Task: estimate the result of a collision-limit estimate on ωB97M-V//PBE0-D3(BJ) for the gas-phase reaction WCl4(NMe2)2 → WCl3(NMe2)2 + Cl (remark: not checked against measurements; unsure, as CCSD(T) disagrees).
Answer: log10 of the upper-bound first-order rate constant (s⁻¹) in the high-pressure limit at 400 °C -0.1

Q: What does PBEsol give for W randomly substituted for Ni in NiSi (nickel monosilicide) (space group No. 62) (6.2 defects per 100 lattice sites, i.e. 12% of the Ni sublattice) (remark: a cell changed shape, which a film might not allow)?
A: The electronic density of states at the Fermi energy, N(E<sub>F</sub>) is 0.34 states/(eV atom).

Task: estimate the rev-vdW-DF2 result for HCOOH adsorbed on Ru(0001) with a precoverage of 2.9 CH<sub>2</sub>CHCH<sub>2</sub> nm⁻² (1.02 nm² surface supercell).
Answer: sum of net atomic Bader charges over the adsorbate -0.14 e, ΔΦ (after minus before adsorption) -0.21 eV and top harmonic vibrational frequency of the adsorbed species 2975 cm^-1

Task: estimate the r²SCAN+rVV10 result for Al-doped ferroelectric orthorhombic ZrO<sub>2</sub> (Pca2_1, 12.5% of cation sites) with charge-compensating vacancies on 3.12% of the O sites and the dopants successively filling adjacent cation planes perpendicular to the a axis (Pbcm-mediated uniform switching, O displaced through the metal planes, Zr<sub>28</sub>Al<sub>4</sub>O<sub>62</sub> supercell, no external stress) (remark: not checked against measurements; the polar phase is strongly distorted).
Answer: barrier height for polarization switching 189.8 meV per formula unit, E<sub>reversed</sub> − E<sub>initial</sub> (dopants fixed in place) 52.5 meV per formula unit and P<sub>sp</sub> (half the switching charge along c) 82.5 μC/cm²

Q: What does rev-vdW-DF2 give for atomic H adsorbed on Si-terminated tetragonal WSi2(112) precovered with 6.4 Br per nm² (1.24 nm² cell) (remark: the surface itself rearranges; the layer rearranges into a lower form than its reference; the layer has a lower arrangement that the search missed)?
A: The sum of net atomic Bader charges over the adsorbate is -0.29 e, the ΔΦ (after minus before adsorption) is 0.00 eV and the top harmonic vibrational frequency of the adsorbed species is 1846 cm^-1.

Task: estimate the r2SCAN result for nitrogen substituting for oxygen near the interface of amorphous Al<sub>2</sub>O<sub>3</sub> on amorphous InGa<sub>3</sub>Zn<sub>2</sub>O<sub>8</sub> (0.2 Å into the a-InGa<sub>3</sub>Zn<sub>2</sub>O<sub>8</sub> from interface 1) (remark: one site in one model; the glass itself may hold the carrier; a nearby site is lower; a lower state of another sort isn't counted; includes a wider rearrangement of the stack; an unsure charge correction; the same calculation in HSE06 missed its lab check).
Answer: +5/+4 CTL referenced to the VBM of amorphous InGa<sub>3</sub>Zn<sub>2</sub>O<sub>8</sub> 0.02 eV and +4/+3 CTL referenced to the VBM of amorphous InGa<sub>3</sub>Zn<sub>2</sub>O<sub>8</sub> 0.72 eV

Q: What does HSE06 give for the Hf–O complex (Hf<sub>Si</sub>–O<sub>i</sub>) in alpha-quartz silicon(IV) oxide (space group No. 154) (charge +2, spin 1, about C1 symmetry, nucleus: O with 2 Si at 1.57 to 1.64 Å, 3.14 Å from the atom with the most spin)?
A: The ¹⁷O principal hyperfine coupling constant (smallest in magnitude) is -1.52 MHz, the principal component of A(¹⁷O) with the second-largest magnitude is -1.67 MHz, the largest-magnitude principal value of the ¹⁷O hyperfine tensor is -4.71 MHz and the core correction A<sub>1c</sub> to the ¹⁷O Fermi-contact hyperfine coupling is 0.54 MHz.

Task: estimate the LAK on r²SCAN+rVV10 geometries result for hexagonal MoTe<sub>2</sub> (2H, P63/mmc) with 6.25% Br occupancy of the Te site (1.6×10²¹ Br atoms/cm³) (bulk layered crystal, periodic neutral dopants, undoped r2SCAN+rVV10 lattice, site symmetry m, no SOC) (remark: not checked against measurements; another form is close in energy, and other methods may prefer it).
Answer: doping-induced valence band edge shift (aligned at the host cores) -0.073 eV, band-unfolding weight of the VBM state 93 %, bromine character of the valence band edge 0.5 % and energy of the minority-spin valence band edge relative to the majority-spin edge 0.064 eV

Task: estimate the r²SCAN with half a core hole result for an O atom (of a hydroxyl; neighbours Zn at 1.98 Å (which has 4 O), Ga at 2.03 Å (5 O); H at 0.968 Å; 0.97 Å from the defect) at interstitial H (charge +1; as a hydroxyl; nearest metals Zn at 2.3 Å, Ga at 2.4 Å, Zn at 2.8 Å, Ga at 3.0 Å and Ga at 3.1 Å) in amorphous gallium-zinc oxide (2:1 Ga:Zn) (convolved with a 1 eV broadening function, energies calibrated on the observed peak of ZnO) (remark: such values missed their lab check; a learned potential made the glass).
Answer: X-ray absorption onset E<sub>onset</sub> at the O K edge (0.25 Mb criterion) 533.62 eV, centroid energy of the O K-edge absorption spectrum between 528 and 548 eV 540.36 eV, X-ray absorption peak energy E<sub>p</sub> (O K edge, 1st of 3 peaks) 536.2 eV, energy of the 2nd of 3 maxima in the oxygen K-edge X-ray absorption spectrum 540.4 eV and energy of the 3rd of 3 peaks in the O K-edge XAS spectrum 545.1 eV

Task: estimate the HSE06 result for Ag in an interstitial position in fluorite calcium difluoride (remark: a lower state may be missing; less sure for a partly filled d or f shell; the carriers may be the host's own; a charge may not be stable; the host's gap may be too narrow; this method missed its lab check).
Answer: (+2/+1) level relative to the valence band maximum 1.55 eV and (+2/+1) level's depth below the conduction band minimum 7.89 eV

Q: What does ωB97M-V//r²SCAN+rVV10 give for the ligand transfer F* + HBr → Br* + HF, which hands Br to a top La atom (originally bonded to 9 F) on (0001) LaF<sub>3</sub> (surface unit cell of 1.33 nm²) (remark: r2SCAN+rVV10 missed its lab check on barriers; a lower path may exist; a more strongly bound state lies off this path)?
A: The overall barrier including desorption (largest rise from any state to a later one) is 0.50 eV.

Q: What does HISS give for an N vacancy with added O near the interface of Si3N4 on the polar faces of GaN (1.5 Å into the amorphous Si3N4 from interface 1, the Ga face, (0001), of GaN against Si3N4) (remark: one site in one model; a metastable level in HSE06; the defect moves or rebonds away from this site; the same calculation in HSE06 missed its lab check)?
A: The (+1/0) charge transition level above the VBM of GaN is 3.60 eV.

Task: estimate the PBEsol result for the band of the In-O stretch of OH bonded to Ga and In (mixed with the bend of OH bonded to Ga and In; one mode per cell) at the reacting site before the step O-H* + O-AlCl2* → (O)2AlCl* + HCl (earlier: AlCl3 monomer binds at O-H and loses Cl as HCl) on amorphous InGaZnO<sub>4</sub> slab bearing 6.9 OH per square nanometer of surface (1.2 nm² supercell) (remark: not checked against measurements; one small patch, and a learned potential made the glass; other bonds also changed, which the equation doesn't show; less sure, as it couples to atoms that were held; rough, from few k-points).
Answer: I<sub>IR</sub> per cell (in-plane, x + y) 120 km/mol

Q: What does r²SCAN+rVV10//rev-vdW-DF2 give for the reaction Ir(MeCp)(cod)* → Ir(cyclo[C(CH2)CHCHCHCH])(cod)* + H* on Ir(111) precovered with 7.4 O per nm² (1.61 nm² cell, cod: 1,5-cyclooctadiene) (remark: the same calculation in rev-vdW-DF2 missed its lab check on clean surfaces' barriers; any barrier to entering the layer is left out)?
A: The transition-state energy referenced to the vapour-phase reactant is -0.65 eV.

Task: estimate the r²SCAN ΔSCF result for a Pd-on-Ga substitution in CuAu-type In<sub>0.5</sub>Ga<sub>0.5</sub>As (In and Ga in alternate (001) planes (the real alloy is mostly random), charge -1, atom: As with 1 Ga at 2.42 Å, 1 Pd at 2.47 Å and 2 In at 2.62 Å, 2.5 Å from the defect) (remark: such values missed their lab check; one k-point can split like atoms by about 0.3 eV).
Answer: As 3d core-level shift relative to the perfect crystal -0.51 eV, initial-state As 3d binding-energy shift with respect to the pristine crystal -0.34 eV and core-hole screening component of the arsenic 3d XPS chemical shift vs. the defect-free crystal -0.17 eV

Task: estimate the HSE06 on r²SCAN+rVV10 geometries result for vacancy-compensated Sc-doped Pca2₁ Hf<sub>0.5</sub>Zr<sub>0.5</sub>O<sub>2</sub>, Sc on 12.5% of cation sites and vacancies on 3.12% of O sites (lattice-matched to the polar phase's (111) plane under -2% biaxial strain, own minimum-energy orientation, cation disorder from a single Hf<sub>14</sub>Zr<sub>14</sub>Sc<sub>4</sub>O<sub>62</sub> SQS) (remark: not checked against measurements; the polar phase is strongly distorted; the best-oriented polar phase is strongly distorted).
Answer: offset of the highest occupied level from that of the polar Pca2_1 film, aligned at the anions 0.00 eV and conduction band minimum relative to that of the polar Pca21 film (aligned at the anions) -0.01 eV

Task: estimate the PBEsol on r²SCAN geometries result for V solute in Nb<sub>4</sub>N<sub>3</sub> (space group No. 139) (chemical-potential range limited by precipitation of the pure elements or by vacancies forming spontaneously, without other compounds as competing phases) (remark: not checked against measurements).
Answer: Q<sub>int</sub> (equilibrium, Nb-rich, from the most stable site) 7.53 eV and Q<sub>int</sub> (equilibrium, N-rich, from the most stable site) 9.56 eV

Task: estimate the HSE06-D3(BJ)//r²SCAN+rVV10 with a CCSD(T) cluster correction result for the etch step (*Ge)2(*GeH)Ge(OH) + HCl(g) → (*Ge)2(*GeH)GeCl + H2O(g) (HCl replacing OH) on Ge(100)-(2×1), with one OH and one H on each dimer, and every OH on the same side of the row (at the Ge that starts bonded to O at 1.80, Ge at 2.44, Ge at 2.45 and Ge at 2.52 Å, whose 1.80 Å bond breaks, 1.28 nm² cell) (remark: not checked against measurements; a proton is already shared or passed in the adsorbed state).
Answer: E<sub>ads</sub> = E(surface + reactant) − E(surface) − E(reactant) -0.56 eV

Task: estimate the r²SCAN with half a core hole result for an O atom (neighbours Zn at 1.93 Å (which has 5 O), Zn at 2.02 Å (4 O), Zn at 2.09 Å (5 O), In at 2.17 Å (6 O)) in amorphous 2:1:3 indium-gallium-zinc oxide (melt-quench model no. 4, without defects, 1 eV smearing, energy calibration from the experimental ZnO peak position) (remark: such values missed their lab check; a learned potential made the glass).
Answer: X-ray absorption onset E<sub>onset</sub> at the O K edge (0.25 Mb criterion) 531.83 eV, centroid energy of the O K-edge absorption spectrum between 528 and 548 eV 538.52 eV and O K-edge absorption peak energy (single peak) 537.8 eV

Task: estimate the r²SCAN-D4/SMD//B3LYP-D4 with 12 explicit outer waters result for the formation of [Zr(C<sub>2</sub>H<sub>4</sub>NO<sub>2</sub>)(C<sub>2</sub>H<sub>5</sub>NO<sub>2</sub>)(OH)(H<sub>2</sub>O)<sub>3</sub>]²⁺ from [Zr(C<sub>2</sub>H<sub>5</sub>NO<sub>2</sub>)(OH)<sub>2</sub>(H<sub>2</sub>O)<sub>4</sub>]²⁺ and C<sub>2</sub>H<sub>5</sub>NO<sub>2</sub> with release of 2 H<sub>2</sub>O in aqueous solution (ligand, in any protonation state: glycinate) (remark: not checked against measurements, and ωB97M-V/SMD's mean absolute error on binding constants is 2.5 log units).
Answer: log10(K<sub>eq</sub>) at T = 25 °C 3.7

Q: What does DD-r²SCAN give for Fe in an interstitial position in m-hafnium(IV) oxide (ground-state configuration in each charge state) (remark: not checked against measurements)?
A: The relaxation volume for q = +2, E<sub>F</sub> at the VBM is 6.1 Å3 and the defect relaxation volume in charge state +2 at E<sub>F</sub> = E<sub>CBM</sub> is 8.6 Å3.

Task: estimate the transition-state theory with Eckart tunneling on PW6B95-D3(BJ)//ωB97X-D3(BJ) result for the gas-phase protolysis Mo(CH2CHCH2)Cp(CO)2 + HN(CH3)2 → Mo(N(CH3)2)Cp(CO)2 + CH3CHCH2 (remark: the same calculation in ωB97M-V missed its lab check on rates).
Answer: log10 rate constant (cm3 molecule-1 s-1, 100 °C, high-P limit) -30.4, log10 rate constant (cm3 molecule-1 s-1, 200 °C, high-P limit) -27.2, log10 rate constant (cm3 molecule-1 s-1, 300 °C, high-P limit) -25.1 and log10 rate constant (cm3 molecule-1 s-1, 400 °C, high-P limit) -23.5

Q: What does r²SCAN+rVV10 give for the reaction Ga(C2H5)3(g) + H* → Ga(C2H5)2* + C2H6(g) (exchange with a surface group; the molecule's C atom bonds to the surface group's H atom, and the rest of the molecule stays on the surface) at a surface N adatom on H-covered AlN(0001)-2×2 with N adatoms (1.00 nm² cell) (remark: the saddle covers only a later part of the step)?
A: The TS distance between the C and H atoms that become bonded is 1.25 angstrom, the TS bond length of the Ga–C bond that is cleaved is 4.06 angstrom, the TS bond length of the N–H bond that is cleaved is 1.57 angstrom and the ν<sub>i</sub>(TS), lower bound is 543 cm^-1.

Q: What does r2SCAN give for an O vacancy near the interface of orthorhombic Hf0.5Zr0.5O2(100) on amorphous Al2O3 (0.7 Å into the amorphous Al2O3 from interface 1, at a site bonded to 2 Al + 1 Hf) (remark: one site in one model; shallow levels aren't counted; a lower structure may be missing)?
A: The favored charge state at E<sub>F</sub> = E<sub>V</sub> of orthorhombic Hf<sub>0.5</sub>Zr<sub>0.5</sub>O<sub>2</sub> is 2 e and the favored charge state at E<sub>F</sub> = E<sub>C</sub> of orthorhombic Hf<sub>0.5</sub>Zr<sub>0.5</sub>O<sub>2</sub> is 0.00 e.

Q: What does harmonic transition-state theory on rev-vdW-DF2 give for Al(N(CH<sub>3</sub>)<sub>2</sub>)3I* → Al(N(CH<sub>3</sub>)<sub>2</sub>)2I* + N(CH<sub>3</sub>)<sub>2</sub>* on the Al-terminated D0₂₃ ZrAl<sub>3</sub>(110) surface (remark: this method missed its lab check on barriers)?
A: The log10 k<sub>fwd</sub> (s⁻¹) at 200 °C is 8.7, the log10 k<sub>fwd</sub> (s⁻¹) at 300 °C is 9.2, the log10 k<sub>fwd</sub> (s⁻¹) at 400 °C is 9.6 and the log10(k<sub>rev</sub>/s⁻¹) at 300 °C, per site at unit coverages is -1.9.

Task: estimate the PBEsol on rescaled r²SCAN geometries result for interstitial H in Ta5N6 (space group P63/mcm) (under 1 bar of H2, if no compound forms) (remark: not checked against measurements; the real crystal is probably full of vacancies, unlike this ideal one).
Answer: log10 of the equilibrium concentration of dissolved H in atoms per host atom at 100 °C -15.0, log10 of the equilibrium concentration of dissolved H in atoms per host atom at 400 °C -10.0 and log10 of the equilibrium concentration of dissolved H in atoms per host atom at 800 °C -7.8

Q: What does r²SCAN on PBEsol geometries give for randomly distributed Al vacancies in ScAl<sub>2</sub> (space group No. 227) (5.9 defects per 100 lattice sites, i.e. 9% of the Al sublattice)?
A: The electronic density of states at the Fermi energy, N(E<sub>F</sub>) is 0.70 states/(eV atom).

Q: What does HSE06 give for monoclinic Hf<sub>0.75</sub>Zr<sub>0.25</sub>O<sub>2</sub>, space group P21/c, doped with calcium (6.25% of cation sites) and containing 3.12% compensating oxygen vacancies (zero stress, one Hf<sub>23</sub>Zr<sub>7</sub>Ca<sub>2</sub>O<sub>62</sub> special quasirandom structure (SQS)) (remark: not checked against measurements)?
A: The smallest pseudocubic lattice constant is 5.147 angstrom, the length of the middle pseudocubic axis is 5.200 angstrom and the longest pseudocubic lattice parameter is 5.317 angstrom.

Task: estimate the r2SCAN result for interstitial Al in α-Al2O3 (space group R-3c) (net spin 1 μB at charge +2 and 0 μB at charge +1) (remark: one charge is never the lowest (negative U); such values missed their lab check).
Answer: emission linewidth at 0 K for hole capture by the +1 charge state 0.84 eV

Task: estimate the ωB97X-D3(BJ) result for gaseous MnCp(CO)(NCMe) (name: (acetonitrile)(carbonyl)(cyclopentadienyl)manganese) (remark: a ground state's spin is unsure).
Answer: energy of zero-point vibrations 3.826 eV

Q: What does r²SCAN+rVV10 give for the etch step (*Si)(*SiH)2Si• + CH3Cl(g) → (*Si)(*SiH)2SiCl + CH3(g) (the dangling bond taking Cl from CH3Cl) on (110) surface of silicon with every outermost atom terminated by a single hydrogen atom (1.25 nm² supercell) (remark: its k-points omit Γ, so the gap may be too wide)?
A: The calculated band gap of the thin slab before the reaction step, including surface states is 1.21 eV, the calculated HOMO–LUMO gap of the thin slab at the transition state, including surface states is 1.14 eV and the calculated electronic band gap of the thin slab model at the end of the step, including surface states, with any evolved gas removed is 2.08 eV.

Task: estimate the RPBE on r²SCAN geometries result for a Si-on-P substitution in MoP (molybdenum monophosphide) (space group No. 187) (chemical-potential range limited by precipitation of the pure elements or by vacancies forming spontaneously, without other compounds as competing phases) (remark: not checked against measurements).
Answer: Si impurity formation energy in the Mo-rich limit, referenced to bulk Si -0.63 eV and Si impurity formation energy in the P-rich limit, referenced to bulk Si 0.63 eV